Task: estimate the r2SCAN meta-GGA result for orthorhombic Ag8TeSe6 (Pmn21).
Answer: E_f -0.07 eV atom⁻¹